Simulation summary

HSE06+D3 run on YAlCl6 (space group C2), (001) biaxial strain, ε = -2% finished: maximum distance from Cl to its first-shell neighbors = 2.622 Å, perpendicular strain ε_⊥ along the (001) normal = 0.790 %
r2SCAN+D3(BJ) run on C10H10Cl4N2Pt (space group C2/m), at 3 GPa finished: maximum distance from Cl to its first-shell neighbors = 2.749 Å, dilatation ΔV/V = -10.31 %
HSE06+D3 run on C14H18Au2Cl4N2 (space group C2/m), (001) biaxial strain, ε = +0.75% finished: maximum distance from Cl to its first-shell neighbors = 2.718 Å, perpendicular strain ε_⊥ along the (001) normal = -0.496 %
HSE06+D3 run on chloranil (C6Cl4O2), (001) biaxial strain, ε = +3% finished: maximum distance from Cl to its first-shell neighbors = 1.686 Å, perpendicular strain ε_⊥ along the (001) normal = -2.924 %